α-alumina (space group R-3c, no. 167), Mo_i center, charge +1, spin 1/2, about Ci symmetry, nucleus: Al with 6 O at 1.83 to 2.00 Å, 2.85 Å from the atom with the most spin, mean of 2 alike; PBEsol on HSE06 geometries (remark: the sign means little, as η is near 1); ²⁷Al C_Q: -2.28 MHz
wurtzite aluminum nitride (space group P6_3mc, no. 186), S_N-Li_Al, charge +1, spin 1, about Cs symmetry, nucleus: Al with 4 N at 1.88 to 1.90 Å, 4.62 Å from the atom with the most spin, mean of 2 alike; r2SCAN on HSE06 geometries; ²⁷Al C_Q: -1.99 MHz; integrated spin magnetization in the atom's Voronoi volume: 0.003 electrons
hafnon (hafnium silicate), La_Hf-Al_Si, charge -1, spin 1/2, about C1 symmetry, nucleus: Al with 4 O at 1.69 to 1.75 Å, part of the defect, 1.75 Å from the atom with the most spin; HSE06; ²⁷Al C_Q: -11.8 MHz; EFG asymmetry (V_xx − V_yy)/V_zz: 0.83; integrated spin magnetization in the atom's Voronoi volume: -0.008 electrons; s contribution to the site's PAW-sphere spin magnetisation: -0.003 electrons; spin-up minus spin-down p occupation in the atom's PAW sphere: -0.006 electrons
sinoite (disilicon dinitride oxide), P_Si-Al_Si, charge +1, spin 1/2, about C1 symmetry, nucleus: Al with 1 O at 1.74 Å and 3 N at 1.79 to 1.92 Å, part of the defect, 1.92 Å from the atom with the most spin; PBEsol on HSE06 geometries; ²⁷Al C_Q: 8.66 MHz; integrated spin magnetization in the atom's Voronoi volume: -0.001 electrons
rutile SnO2 (space group P42/mnm), Al on Sn's site next to Nb on Sn's site, charge +1, spin 1/2, about Cs symmetry, nucleus: Al with 6 O at 1.90 to 2.17 Å, part of the defect, 2.03 Å from the atom with the most spin; PBEsol on HSE06 geometries; ²⁷Al C_Q: 5.02 MHz; integrated spin magnetization in the atom's Voronoi volume: -0.006 electrons